Computed values

r²SCAN+D3(BJ) predicts that a sheet of Ti2PSe2 (2L, θ = 180°, Se atop P) has an electronic DOS in a window of about ±0.2 eV centered on the Fermi energy of 0.387 states/eV per atom and a bilayer binding energy of 0.472 J m-2.
HSE predicts that ZrTiGe2O8 (P2/c) (2 + 2 superlattice) has an average distance d_avg from Zr to the 8 nearest atoms of 2.208 angstrom and an average distance d_avg from Ti to the 8 nearest atoms of 2.133 angstrom.
PET-OMAD-S+D3(BJ) (machine-learned potential) predicts that Pb2MgCaP4 (No. 82) (1/1 superlattice) has a shear modulus (VRH average) of 9.33 GPa, an aggregate Young's modulus Y (VRH) of 26.32 GPa, a max. Γ phonon freq. (computed cell) of 329.4 cm^-1, a VRH Poisson's ratio of 0.411, a longitudinal acoustic velocity (polycrystalline average) of 3.668 km s⁻¹ and a speed of sound (shear waves, polycrystal) of 1.425 km s⁻¹.
vdW-DF2 gives ZnMg3Se4 (No. 215) a max. Γ phonon freq. (computed cell) of 290.8 cm^-1, a median energy of optical transitions of 5.390 eV, a VRH Poisson's ratio of 0.309, a longitudinal acoustic velocity (polycrystalline average) of 4.465 km s⁻¹, a speed of sound (shear waves, polycrystal) of 2.347 km s⁻¹ and a Debye temperature ΘD from the average sound velocity of 259.7 K.
r²SCAN gives TiZrHfN (No. 8) (2/2 superlattice) a mass density of 8.391 g cm⁻³, an average nearest-neighbor distance ⟨dNN⟩ of 2.186 angstrom, a lattice constant a of 16.31 angstrom, a cell parameter along the b axis of 3.172 angstrom, a c of 10.15 angstrom and a lattice angle β of the conventional cell of 90.04 °.
PET-OMAD-S (machine-learned potential) gives CaBaSi4 (No. 191) (2/2 superlattice) a formation energy from the elements of -0.4 eV/atom.
GGA-PBEsol gives L10 FeNi a bulk modulus B0 of 206 GPa.
r²SCAN+rVV10 predicts that Ga2Se2Te (No. 109) (remark: doubtful: it includes the strain energy of another functional's geometry) has a formation energy from the elements of -0.6 eV/atom.
HSE gives BaSbO3 (No. 12) a mass density of 6.734 g cm⁻³, an average nearest-neighbor distance ⟨dNN⟩ of 2.186 angstrom, a lattice constant a of 10.36 angstrom, a cell parameter along the b axis of 5.976 angstrom, a c of 6.001 angstrom and a lattice angle β of the conventional cell of 125.3 °.
GGA-PBEsol predicts that Sn3Se (No. 25) has an electronic DOS in a window of about ±0.4 eV centered on the Fermi energy of 0.448 states/eV per atom.
TM gives Zn2C (No. 225) a volume per atom of 11 A^3/atom.
r²SCAN+SOC gives Ir3Ru3V2 (No. 166) (1/1 superlattice) (remark: doubtful: it includes the strain energy of another functional's geometry) a formation energy from the elements of -0.3 eV/atom.
In the lab, PbSe (Fm-3m) shows a bulk modulus of 54 GPa (cubic, from single-crystal elastic constants). r²SCAN+rVV10 gives rock-salt PbSe (Fm-3m) a bulk modulus B0 of 54 GPa.
BLYP gives Ni2CoMn (No. 123) an electronic DOS in a window of about ±0.4 eV centered on the Fermi energy of 1.329 states/eV per atom, a spin polarization near EF of 17.80 % and a largest on-site spin moment of 2.559 μB.
r²SCAN predicts that PbPtPdYb (No. 123) (3/3 superlattice) (remark: doubtful: two programs disagree under PBEsol) has a formation energy from the elements of -0.7 eV/atom.
MACE-MPA-0 (machine-learned potential) predicts that Rh2VMn (No. 123) (3/3 superlattice) (remark: not the ground state) has a volume per atom of 14 A^3/atom.
r²SCAN gives Au10CrTi (No. 47) (1/1 superlattice) a mass density of 16.56 g cm⁻³, an average nearest-neighbor distance ⟨dNN⟩ of 2.848 angstrom, a lattice constant a of 4.004 angstrom, a cell parameter along the b axis of 4.168 angstrom, a c of 12.44 angstrom and an average distance d_avg from Cr to the 12 nearest atoms of 2.883 angstrom.
LDA gives CoFeBaP2 (No. 119) (remark: doubtful: it includes the strain energy of another functional's geometry) a formation energy from the elements of -1.0 eV/atom.
BEEF-vdW gives Co3NiSr4 (No. 25) (remark: doubtful: it includes the strain energy of another functional's geometry) a formation energy from the elements of 0.2 eV/atom.
LDA gives Ga2Au6CaBa (No. 99) (1/1 superlattice) an electronic DOS in a window of about ±0.4 eV centered on the Fermi energy of 0.417 states/eV per atom.
HSE gives RuPd (No. 164) (2/2 superlattice) a theoretical energy band gap of 0.0 eV.
PET-OMAD-S (machine-learned potential) predicts that Sc6HfZr (P-1) (2 + 2 superlattice) has a volume per atom of 23 A^3/atom.
MACE-MPA-0 (machine-learned potential) predicts that SrCaNb2O6 (P4/mmm) (2 + 2 superlattice) has a formation energy from the elements of -2.9 eV/atom.
Experimentally, TiAl3 (I4/mmm) has a formation enthalpy of -142.26 kJ/mol (298 K). PET-OMat-S (machine-learned potential) gives cubic titanium trialuminide a formation energy from the elements of -0.4 eV/atom.